With r2SCAN+rVV10, we obtain for Ti₂NiB₂ (space group Cmmm) a lowest plasma frequency of any direction of 2.66 eV, a highest plasma frequency of any direction of 4.93 eV, a plasma frequency along a of 4.93 eV, a plasma frequency along b of 2.66 eV, a plasma frequency along c of 4.42 eV and a root-mean-square Fermi velocity of 3.56 10⁵ m/s.